DFT results

## HfO2(-111) (monoclinic, hydroxylated, terminal OH 2.3/nm², bridging OH 2.3/nm²), band of the Hf-O stretch of OH bonded to Hf (one mode per cell) at the reacting site before the step O-H* + Si(nPr)Cl3 → O-Si(nPr)Cl2* + HCl, computational cell 1.3 nm² in area
GGA-PBEsol results
remark: such values missed their lab check in r2SCAN+rVV10; less sure, as it couples to atoms that were held
harmonic wavenumber: 513 cm-1